Computed values

Crystal  System  Method  Remark  Result
F_i in amorphous InGaZnO<sub>4</sub> generated with a cooling rate of 3 K/ps  total charge -1, fluoride configuration, F forming a 2.07 Å bond to Ga and a 2.12 Å bond to In  DFT-r2SCAN  a learned potential made the glass  maximum harmonic wavenumber ν̃_max of the defect atoms, host held fixed 430 1/cm; Bader charge q<sub>Bader</sub> of that F -0.81 e
In-doped polar orthorhombic HfO<sub>2</sub> (Pca2₁) with In on 6.25% of cation sites and charge-compensating vacancies on 1.56% of O sites  (111) film, 0% biaxial strain, one Hf<sub>30</sub>In<sub>2</sub>O<sub>63</sub> SQS  r2SCAN+rVV10  -  mean atomic charge of In from Bader analysis 2.01 e; mean atomic charge of Hf from Bader analysis 2.73 e; mean atomic charge of O from Bader analysis -1.36 e
adsorbed CH<sub>3</sub>CH<sub>2</sub>CH<sub>3</sub> on W(110)  -  rev-vdW-DF2  this method missed its lab check on binding energies  harmonic Gibbs free energy of adsorption at 10 Pa and 200 °C 0.69 eV; harmonic Gibbs free energy of adsorption at 10 Pa and 300 °C 0.91 eV; harmonic Gibbs free energy of adsorption at 10 Pa and 400 °C 1.13 eV
paired La_Hf and V_O at the 180° DW on (100) in o-HfO<sub>2</sub> (Pca2_1)  same tetragonal distortion in both domains, no polar-layer offset, q = +1, complex at nonpolar parent coordinates (0, 0, 0) and (0.25, -0.25, -0.25), 3-coordinate O site, 51 Å² of DW per complex, DW motion without O leaving its cation tetrahedron  HSE06 on r2SCAN+rVV10 geometries  not checked against measurements; the wall slides freely from some places; the fixed cell favours places midway through a step; depends on the cell's width; uncorrected for its images' field, which can attract the wall  overall barrier to wall passage through the defect, lower-barrier direction 0.433 eV; maximum cumulative energy rise as the domain wall passes the defect, harder direction 1.181 eV